Computed values

Within PET-OMat-S (machine-learned potential), Pd substituting for Pt in PtAsCu6 [Fm-3m] (1 in 4) is found to have a substitution energy of 0.2 eV. Pb substituting for Ga (PbGa) (site 2 of 2) in Lu3GaO6 [R-3] (1 in 4) was studied in r2SCAN+rVV10 (remark: doubtful: it includes the strain energy of another functional's geometry), where its substitution energy equals 4.8 eV.